First-principles data

| Crystal | Case | Theory | Remark | Result |
|---|---|---|---|---|
| bond-breaking step that turns adsorbed CH2CCHC into adsorbed CHCCHC plus hydrogen adatom on Al/Ir-terminated IrAl(110) | - | rev-vdW-DF2 | not checked against measurements | surface reaction energy ΔE, each adsorbate in its own cell -0.22 eV |
| one adsorbed Ag atom on an Ni(111) substrate | - | r²SCAN+rVV10 | this method missed its lab check on metal adatoms | E_ads (vs. isolated atom, negative = bound) -2.819 eV |
| clean Ru(0001) | reaction [C4H9S]* + HfCpCl3 → Cl* + [C4H9S]Hf(C5H5)Cl2 (HfCpCl3 = trichloro(cyclopentadienyl)hafnium) at a full inhibitor layer of butanethiol (bound by BuSH → C4H9S* + ½ H2; 5.7 per nm²), lateral cell area 1.57 nm², under 10 Pa of gas | transition-state theory on r²SCAN+rVV10 | not checked against measurements; from a constrained structure, not a true saddle; the final products' energy is unknown; with estimated vibrations | log10 of the net rate per site in s⁻¹ at 150 °C, ignoring competing reactions -47.9; log10 of the net rate per site in s⁻¹ at 250 °C, ignoring competing reactions -39.2; log10 of the net rate per site in s⁻¹ at 350 °C, ignoring competing reactions -33.2 |
| activated complex in the gas-phase reaction between Al(CH3)3 and HOSiH2OSiH2OH yielding Al(OSiH2OSiH2OH)(CH3)2 and CH4 | singlet path; path: proton relay through the neighboring OH; second reactant: a molecular model of a pair of neighbouring silanols; surface modeled: silica | ωB97X-D3(BJ) | - | bond-breaking Al···C distance 1.97 angstrom; order of the breaking aluminum-carbon bond from Mayer analysis 1.04; H-O distance (shorter breaking bond) 0.96 Å; H-O Mayer bond order (shorter breaking bond) 0.90; H-O distance (longer breaking bond) 1.15 Å; H-O Mayer bond order (longer breaking bond) 0.47 |
| free pair of neutral lithium and lutetium atoms | collision: head-on, energy: CM frame, electronic state: lowest found | scalar-relativistic Hartree-Fock | not checked against measurements | minimum approach distance at an energy of 1 eV 2.029 angstrom; minimum approach distance at an energy of 3 eV 1.701 angstrom; minimum approach distance at an energy of 10 eV 1.327 angstrom; minimum approach distance at an energy of 30 eV 1.038 angstrom; minimum approach distance at an energy of 100 eV 0.745 angstrom; minimum approach distance at an energy of 300 eV 0.527 angstrom |
| gas-phase dissociative ionization e⁻ + MgH(NMe2) → Mg(NMe2) + H⁺ + 2 e⁻ | - | CCSD(T)//ωB97X-D3(BJ) | not checked against measurements | thermochemical reaction threshold ΔE(0 K) 16.57 eV |
| silicon (Si) | C(Si)–Va(Si) complex, charge -1, spin 1/2, about Cs symmetry, nucleus: Si with 4 Si at 2.36 Å, 3.8 Å from the atom with the most spin | HSE06 | the isotropic part lacks core polarization | ²⁹Si principal hyperfine coupling constant (smallest in magnitude) -22.3 MHz; intermediate-magnitude principal value of the ²⁹Si hyperfine tensor -23.4 MHz; largest-magnitude principal value of the ²⁹Si hyperfine tensor -37.1 MHz |
| amorphous In-Ga-Zn-O (In:Ga:Zn = 3:1:2) | O atom (bonded to 2 In, 1 Ga and 1 Zn; 3.15 Å from the defect) at interstitial H (charge +1; as a hydroxyl; nearest metals In at 2.6 Å, In at 2.6 Å, In at 2.7 Å, Ga at 2.8 Å and Ga at 2.9 Å) | r2SCAN | not checked against measurements; a learned potential made the glass; without the cell's charged background, about 0.2 eV higher per unit of positive charge; with the core hole its sign may differ | O 1s binding energy shift in the initial-state approximation, relative to the O mean in the pristine film 0.45 eV; initial-state chemical shift of the O 1s XPS binding energy from the same atom's defect-free value 0.11 eV |